Simulation summary

## orthorhombic MgCdHgS3 (space group Imm2, orthorhombic)
PET-OMat-S (machine-learned potential) results
volume: 25.3 Å³ per atom

## tetragonal Y2Sb (space group I4/mmm, tetragonal), (100) facet, 8.7 Å slab
r2SCAN+D3(BJ)-ATM+SOC results
calculated band gap: 0.00 eV

## tetragonal ScV4Al8 (space group I4/mmm, tetragonal), Zn_{Al} (10-fold site), substitution level 1/16
r2SCAN+SOC results
density of states within about 0.4 eV of the Fermi level: 0.644 states/eV per atom

## rhombohedral Na2ZrTeO6 (space group R-3, rhombohedral), (11-20) facet, 8.3 Å slab
HSE06 results
calculated band gap: 3.68 eV

## trigonal LaPdZn (space group P31m, trigonal), Y_{La}, substitution level 1/9
PBEsol results
density of states within about 0.4 eV of the Fermi level: 0.664 states/eV per atom

## MgAg6Bi (space group P-6m2), neutral Bi-on-Ag antisite (site 2 of 2), 24-atom cell, from the pure elements
vdW-DF-cx results
remark: doubtful: it includes the strain energy of another functional's geometry
formation energy: 0.27 eV

## wolframite InTaO4 (space group P2/c, monoclinic), Sc_{In}, substitution level 1/4
SCAN results
remark: doubtful: it includes the strain energy of another functional's geometry
substitution energy: -5.21 eV

## tetragonal Ca5GaGe2 (space group I4/mcm, tetragonal), Va_{Ga} (q = 0), 32-atom supercell, elemental reference states
vdW-DF-cx results
remark: doubtful: it includes the strain energy of another functional's geometry
formation energy: 1.63 eV

## tetragonal WPtAu (space group P4/nmm, tetragonal), (101) facet, 8.1 Å slab
optB88-vdW results
work function: 5.37 eV

## tetragonal La2RhAgBi4 (space group P-4m2, tetragonal), La_{Ag} (q = 0), 32-site supercell
PBEsol results
density of states within about 0.4 eV of the Fermi level: 0.599 states/eV per atom

## monoclinic Ca6IrAg5 (space group C2/m, monoclinic)
HSE06 results
density of states within about 0.4 eV of the Fermi level: 0.456 states/eV per atom

## orthorhombic TaRuPtPd (space group Pmmm, orthorhombic)
HISS results
density of states within about 0.4 eV of the Fermi level: 0.432 states/eV per atom

## tetragonal Nb2IrSi2 (space group P4/mbm, tetragonal), (100) facet, 9.2 Å slab
optB88-vdW results
density of states within about 0.2 eV of the Fermi level: 0.674 states/eV per atom

## TaMoN (space group P4/nmm), Au substituting for Mo, 1 in 8
PBEsol results
density of states within about 0.4 eV of the Fermi level: 0.373 states/eV per atom

## Zn4O3S (space group I-42m), (100) surface, 9.6 Å film
PET-OMat-S (machine-learned potential) results
surface energy: 1.41 J/m²

## monoclinic PbSnS2 (space group C2/m, monoclinic)
HSE06 results
calculated gap between filled and empty levels: 0.179 eV